Simulation summary

Task: estimate the MS-PBEl result for a (110)-oriented HfRuCoAl surface [F-43m, cubic] (8.6 Å thin film).
Answer: electronic density of states near the Fermi level (within about 0.2 eV) 0.552 states/eV per atom

Task: estimate the HSE06 result for the (110) surface of MgRuRhSi [F-43m] (10.5 Å film).
Answer: electronic density of states near the Fermi level (within about 0.2 eV) 0.258 states/eV per atom

Task: estimate the HSEsol result for a (101)-oriented Co₃Si surface [I4/mcm, tetragonal] (4.0 Å thin film).
Answer: electronic density of states near the Fermi level (within about 0.2 eV) 0.352 states/eV per atom, near-EF spin polarization -12.79 % and maximum local spin moment 2.066 Bohr magnetons

Task: estimate the r2SCAN result for a (001)-oriented PdNi surface [C2/m, monoclinic] (8.6 Å thin film).
Answer: electronic density of states near the Fermi level (within about 0.2 eV) 0.853 states/eV per atom, near-EF spin polarization -68.43 % and maximum local spin moment 0.978 Bohr magnetons

Q: What does r2SCAN give for the (110) surface of W3Cr2 [P4/mmm] (6.4 Å film)?
A: The electronic density of states near the Fermi level (within about 0.2 eV) is 0.890 states/eV per atom.

Task: estimate the r2SCAN result for a (110)-oriented HfPdAgAl surface [F-43m, cubic] (6.8 Å thin film) (remark: doubtful).
Answer: electronic density of states near the Fermi level (within about 0.2 eV) 0.682 states/eV per atom

Q: What does PBEsol give for a (100)-oriented Sr₂SnSb₂ surface [P4/mbm, tetragonal] (4.1 Å thin film)?
A: The electronic density of states near the Fermi level (within about 0.2 eV) is 1.276 states/eV per atom.

Q: What does PBEsol give for the (100) surface of MgRuGa [Amm2] (14.7 Å film)?
A: The electronic density of states near the Fermi level (within about 0.2 eV) is 0.484 states/eV per atom.

Q: What does HISS give for a sheet of Mo2ReSSe5 [Cm] (2 layers)?
A: The electronic density of states near the Fermi level (within about 0.2 eV) is 0.426 states/eV per atom.

Q: What does PBEsol give for a (100)-oriented AuCu₂In₄ surface [C2/m, monoclinic] (7.1 Å thin film)?
A: The electronic density of states near the Fermi level (within about 0.2 eV) is 0.346 states/eV per atom.

Task: estimate the TM result for FeCoZn [I4mm, tetragonal].
Answer: electronic density of states near the Fermi level (within about 0.2 eV) 0.768 states/eV per atom, mean carrier speed at the Fermi energy 3.191 10⁵ m/s, near-EF spin polarization -56.51 % and maximum local spin moment 2.657 Bohr magnetons

Q: What does r2SCAN give for the (10-10) surface of Ni5Al [P-62m] (7.4 Å film)?
A: The electronic density of states near the Fermi level (within about 0.2 eV) is 0.968 states/eV per atom, the near-EF spin polarization is -51.53 % and the maximum local spin moment is 0.697 Bohr magnetons.

Task: estimate the HSE06 result for the (010) surface of La2PdNiCu [P21/m] (4.1 Å film).
Answer: electronic density of states near the Fermi level (within about 0.2 eV) 0.736 states/eV per atom

Task: estimate the GAM result for a film with its surfaces parallel to the (110) planes of NbPt₂ (thickness: approx. 10 Å).
Answer: electronic density of states near the Fermi level (within about 0.2 eV) 0.714 states/eV per atom

Q: What does PBEsol give for a (001)-oriented YZrGe surface [I4/mmm, tetragonal] (7.9 Å thin film)?
A: The electronic density of states near the Fermi level (within about 0.2 eV) is 0.983 states/eV per atom.

Q: What does N12 give for a (10-10)-oriented La₃AuGa₃Ge₂ surface [P-62m, hexagonal] (6.3 Å thin film)?
A: The electronic density of states near the Fermi level (within about 0.2 eV) is 0.448 states/eV per atom.

Task: estimate the PBEsol result for Ca₃Pt₄Si₂ [C2/m, monoclinic].
Answer: electronic density of states near the Fermi level (within about 0.2 eV) 0.509 states/eV per atom, polycrystalline shear modulus in the Voigt-Reuss-Hill approximation 30.92 GPa, aggregate Young's modulus Y (VRH) 83.98 GPa, Poisson's ratio νH in the Hill approximation 0.358, polycrystalline longitudinal sound velocity 3.924 km/s and aggregate shear-wave velocity VS 1.845 km/s

Q: What does r2SCAN give for the (11-20) surface of La2NiCuO6 [R-3] (5.4 Å film)?
A: The electronic density of states near the Fermi level (within about 0.2 eV) is 0.303 states/eV per atom, the near-EF spin polarization is -39.48 % and the maximum local spin moment is 0.885 Bohr magnetons.

Task: estimate the r2SCAN result for a (110)-oriented W₃Cr surface [Fm-3m, cubic] (8.7 Å thin film) (remark: doubtful).
Answer: electronic density of states near the Fermi level (within about 0.2 eV) 0.869 states/eV per atom

Task: estimate the PBEsol result for the (010) surface of Pd2Ni3GeSi3 [Amm2] (10.7 Å film).
Answer: electronic density of states near the Fermi level (within about 0.2 eV) 0.406 states/eV per atom

Task: estimate the optB88-vdW result for a (0001)-oriented ordered Sn₀.₅Ge₀.₅ surface [P6₃/mmc, hexagonal] (d_slab = 14.1 Å, hydrogen termination).
Answer: electronic density of states near the Fermi level (within about 0.2 eV) 0.026 states/eV per atom

Task: estimate the r2SCAN+rVV10 result for Ni₃Sn₂ [R-3m, rhombohedral].
Answer: electronic density of states near the Fermi level (within about 0.2 eV) 0.560 states/eV per atom

Q: What does PBEsol give for a (0001)-oriented CoNi₂ surface [P-3m1, trigonal] (18.0 Å thin film)?
A: The electronic density of states near the Fermi level (within about 0.2 eV) is 1.235 states/eV per atom, the near-EF spin polarization is -73.96 % and the maximum local spin moment is 1.756 Bohr magnetons.

Task: estimate the r2SCAN result for RuIr₂Co₂ [P-3m1, trigonal].
Answer: electronic density of states near the Fermi level (within about 0.2 eV) 0.808 states/eV per atom, near-EF spin polarization -8.15 % and maximum local spin moment 1.990 Bohr magnetons